DFT results

[DFT (r2SCAN)] Ca3Cu3Ga8 (space group C2/m, no. 12): ρλ along the worst axis = 24.5 ×10⁻¹⁶ Ω m²